Simulation summary

HSE06 gives a Pt substitutional on La (Pt_{La}) in A-lanthanum oxide a d_NN(Pt–O) at q = +4 of 1.95 Å, a Pt displacement from the ideal lattice site, charge state +4 of 0.43 Å, a d_NN(Pt–O) at q = +1 of 2.08 Å, a Pt displacement from the ideal lattice site, charge state +1 of 0.31 Å, a d_NN(Pt–O) at q = -1 of 2.01 Å and a Pt displacement from the ideal lattice site, charge state -1 of 1.20 Å. r²SCAN predicts that an O atom (neighbours Ga at 1.85 Å (which has 4 O), Ga at 1.85 Å (4 O), Ga at 1.94 Å (4 O); 2.19 Å from the defect) at an O vacancy holding one H (charge +1; as H on metal; the missing O was bonded to 3 Ga; nearest metals Ga at 1.8 Å, Ga at 2.2 Å, Ga at 2.3 Å, Ga at 3.1 Å and Ga at 3.6 Å) in am-Ga2O3 (remark: not checked against measurements; a learned potential made the glass; without the cell's charged background, about 0.2 eV higher per unit of positive charge; with the core hole its sign may differ) has a ΔE_B(O 1s, initial state) with respect to the pristine-film O average of 0.78 eV and an initial-state chemical shift of the O 1s XPS binding energy from the same atom's defect-free value of 0.65 eV.